First-principles data

r²SCAN molecular dynamics gives the recoil ejection of CuCl from the surface of (111) surface of copper, initially bare, with 9.1 chlorine atoms added per square nanometer (kick along the outward normal to the group CuCl as a whole with ligands that it shared with its neighbours, which has 9 Cu-Cu, 2 Cu-Cl and 2 Cl-Cu bonds to the surface and whose Cu lies 1.60 Å below the highest atom, 0.66 nm² cell at 0 K, one trajectory after a recoil of 5.297 eV) a force pulling the CuCl back (at 16.43 fs) of 2.00 eV/Å, a force pulling the CuCl back (at 33.85 fs) of 1.64 eV/Å, a force pulling the CuCl back (at 54.49 fs) of 0.53 eV/Å, a force pulling the CuCl back (at 76.49 fs) of 0.62 eV/Å, a force pulling the CuCl back (at 97.16 fs) of 1.10 eV/Å and a force pulling the CuCl back (at 120.81 fs) of 1.09 eV/Å.